Simulation summary

When one B atom captured by the Ti monovacancy in TiSi (Pnma) (B surrounded by 3 Si and 6 Ti, with matrix Si pushed off the lattice sites) is calculated with DFT-r2SCAN, the nearest B–Si separation is 2.01 Å, the nearest B–Ti separation is 2.44 Å, the d(B–V_Si) with the vacancy at the nearest ideal Si site is 0.39 Å and the B displacement from the center of the nearest Ti vacancy is 3.0 Å.